Simulation summary

Compound & Symmetry & System & measured & Method & Remark & Result \\
\hline
(100)-oriented Rh4 Ru3 surface & C2/m, No. 12 & t$_{film}$ = 4.5 Å & - & PET-OMAD-S (machine-learned potential) & - & surface energy 2.78 J/m² \\
Cr2 Mo1 Si6 & C222, No. 21 & - & - & DFT (PBE) & - & lattice constant a 4.510 Å; lattice constant b 7.765 Å; lattice constant c 6.449 Å; density 5.418 g/cm³; mean distance to the nearest neighbour 2.485 Å; shortest distance between two atoms 2.459 Å \\
Br1 C2 I1 Y2 & - & neutral Y-site vacancy (V$_{Y}$) (site 1 of 2) in a sheet, 24-atom host supercell & - & DFT (PBE) & - & height between the outermost atoms 6.860 Å; mean outward shift of the defect site's first shell of neighbours 0.102 Å; largest shift of a host atom 0.199 Å \\
(100)-oriented cotunnite-type calcium dihydride surface & - & t$_{film}$ = 8.9 Å & - & DFT (PBE) & - & surface energy 0.54 J/m² \\
(110)-oriented rock-salt stannous selenide surface & Fm$\bar{3}$m, No. 225 & t$_{film}$ = 10.5 Å & bulk SnSe (Pnma): band gap = 0.9 eV (approximate) & r2SCAN+rVV10 & - & calculated band gap 0.00 eV \\
(11$\bar{2}$0)-oriented I1 La2 Ni2 surface & P$\bar{6}$m2, No. 187 & t$_{film}$ = 6.1 Å & - & DFT (PBEsol) & - & calculated band gap 0.00 eV \\
As1 H1 Sr2 & P4/mmm, No. 123 & neutral Sr-site vacancy (V$_{Sr}$), 32-atom host supercell & - & DFT (PBE) & - & density of states within about 0.4 eV of the Fermi level 0.190 states/eV per atom \\
2H-WSSe & P6$_{3}$mc, No. 186 & - & - & rev-vdW-DF2 & - & electron effective mass 0.46 electron masses \\
YAlInN3 & P3m1 & - & - & DFT (PBEsol) & - & lattice constant a 3.232 Å; lattice constant c 7.783 Å; density 6.431 g/cm³; mean distance to the nearest neighbour 2.235 Å; shortest distance between two atoms 2.150 Å \\
O4 Si1 Sn1 & C222$_{1}$, No. 20 & - & - & HSE06@PBE & - & calculated widest gap near the Fermi level 4.824 eV; calculated gap between filled and empty levels 4.824 eV \\
FeB-type TiSi & Pnma & (100) surface, 9.8 Å film & - & SevenNet-l3i5 (machine-learned potential) & - & surface energy 2.38 J/m² \\
Nb1 S4 W1 & Cm, No. 8 & ultrathin sheet, 1-layer slab & - & optB86b-vdW & doubtful: it includes the strain energy of another functional's geometry & formation energy -1.02 eV per atom \\